Q: What does r²SCAN+rVV10 on rescaled rev-vdW-DF2 geometries give for one C atom filling a single Al vacancy in the top atomic layer of the Al-terminated (110) facet of Al₃Ti (off-site relaxation of C) (remark: the same calculation in rev-vdW-DF2 missed its lab check on pure metals)?
A: The substitution energy E_subst with CH₄ gas minus 2 H₂ as the C source and solid Al as the Al sink is 3.25 eV and the energy of the impurity at this site relative to the same kind of site 5.4 Å deep (negative means more stable here) is -0.50 eV.

Task: estimate the transition-state theory on CCSD(T)//PBE0-D3(BJ) result for the gas-phase reaction TeHMe → Te + CH4 (remark: not checked against measurements; the products need a change of spin).
Answer: log10 of the high-pressure-limit rate constant in s⁻¹ at 200 °C -5.6, log10 of the high-pressure-limit rate constant in s⁻¹ at 300 °C -2.3 and log10 of the high-pressure-limit rate constant in s⁻¹ at 400 °C 0.0

Task: estimate the ωB97M-V//ωB97X-D3(BJ) result for gaseous RhBr3 (name: rhodium tribromide) (remark: a ground state's spin is unsure).
Answer: multiplicity of the most stable spin state 1

Q: What does r²SCAN+rVV10 give for the reaction Si-Si + HF → Si-F + H-Si of one molecule with one Si-Si bond in amorphous SiOₓ with x = 1.75 (modelled as Si40O70) (at one 2.38 Å bond picked as typical, with the attacked Si bonded to 3 O and 1 Si, and the leaving Si to 3 O and 1 Si at angles of 109°, 110° and 117° to the bond, before the molecule comes) (remark: the glass is a bond-switching model)?
A: The QTAIM charge of the attacked Si center is 2.52 e and the QTAIM charge of the leaving Si atom is 2.40 e.

Q: What does RPBE give for Vac_{Si} in HfSi₂ (hafnium disilicide) (space group Cmcm) (remark: the same calculation in r2SCAN missed its lab check on diffusion in compounds)?
A: The Q∥c (formation plus migration), stoichiometric crystal at 300 °C is 0.89 eV.

Task: estimate the transition-state theory on r²SCAN+rVV10 result for dicarbonyl(cyclopentadienyl)cobalt adsorbed on a full inhibitor layer of acetylacetone (enol) (bound by Hacac → C5H7O2* + ½ H2; 2.5 per nm²), less one molecule per cell, on bare Ru(0001) slab (A = 1.57 nm² per cell) (remark: not checked against measurements; with estimated vibrations).
Answer: E_a(molecular desorption, 250 °C) in the Arrhenius rate law 0.73 eV, log₁₀ of the Arrhenius prefactor for desorption of the intact molecule, in s⁻¹, at 250 °C 17.2, log10(k_des/s⁻¹) for molecular desorption at 150 °C 8.5, log10(k_des/s⁻¹) for molecular desorption at 250 °C 10.1 and log10(k_des/s⁻¹) for molecular desorption at 350 °C 11.3

Task: estimate the r²SCAN+rVV10 result for the 4-formula-unit perovskite SrTiO₃ cell containing 1 Ga and 1 Ta in place of Ti atoms (stress-free P4 structure, lowest-energy arrangement identified) (remark: not checked against measurements).
Answer: effective coordination number of Ta 6, max. Ta displacement from ideal site 0.01 angstrom, average length of the bonds to gallium 1.974 angstrom, shortest Ga–ligand distance 1.965 angstrom, effective coordination number of Ga 6 and max. Ga displacement from ideal site 0.01 angstrom

Q: What does r²SCAN on HSE06 geometries give for the Zn_{Si}-Zn_{Si} complex in diamond cubic silicon (space group Fd-3m) (charge +1, spin 1/2, about C2h symmetry, nucleus: Si with 4 Si at 2.34 to 2.36 Å, 2.34 Å from the atom with the most spin, mean of 4 alike) (remark: probably depends on the cell's size; sensitive to the k-mesh)?
A: The spin density integrated over the atom's Voronoi cell is 0.010 electrons.